Computed values

At the DD-r2SCAN level, a H–Y defect pair (H_i–Y_Zr) in HfZrO4 in Pc (total spin moment of 1 μB in the -1 charge state and 0 μB in the -2 charge state, with a metastable structure in the -1 charge state) (remark: one charge is never the lowest (negative U)) shows a total mass-weighted distortion ΔQ (-1/-2) of 5.07 amu^½ Å and a peak atomic displacement for the -1/-2 charge-state pair of 0.56 angstrom.
At the DD-r2SCAN level, La incorporated on the Zr sublattice (LaZr) in monoclinic ZrO2 in P21/c (total spin moment of 3 μB in the +2 charge state and 2 μB in the +1 charge state) (remark: the same atoms are lower as another defect) shows a total mass-weighted distortion ΔQ (+2/+1) of 2.75 amu^½ Å and a peak atomic displacement for the +2/+1 charge-state pair of 0.16 angstrom.
According to HSE06, N on O's site in HfO2 in Pca21 (on the O site with 3 Hf neighbours at a mean 2.10 Å, net spin 1 μB at charge 0 and 0 μB at charge -1, in a metastable form at charge -1) has a total mass-weighted distortion ΔQ (0/-1) of 2.97 amu^½ Å and a peak atomic displacement for the 0/-1 charge-state pair of 0.13 angstrom.
At the DD-r2SCAN level, a Fe–Al defect pair (Fe_i–Al_Si) in diamond cubic Si in Fd-3m (total spin moment of 4 μB in the +1 charge state and 3 μB in the 0 charge state) shows a total mass-weighted distortion ΔQ (+1/0) of 1.73 amu^½ Å and a peak atomic displacement for the +1/0 charge-state pair of 0.17 angstrom.